Computed values

Cl at an asymmetric GB (misorientation angle 70°, planes (10 -6 -4 1)/(8 -6 -2 -9)) in Ru (hcp), lowest-energy solute arrangement identified, 1.99 per nm²; RPBE (remark: not checked against measurements; the solute changed the boundary's structure); per-solute average segregation energy vs. the ground-state site in bulk Ru, negative if bound -3.16 eV